Calculated properties

The point defect Au_Al in tetragonal Pt3Al (space group P4/mbm, No. 127) (1 in 8) was studied in r²SCAN, where its density of states within about 0.4 eV of the Fermi level equals 0.642 states/eV per atom.
Within r²SCAN, a neutral vanadium antisite on the Al site in V3W2Al (space group P4/mmm, No. 123) (24-atom cell) is found to have a density of states within about 0.4 eV of the Fermi level of 0.861 states/eV per atom.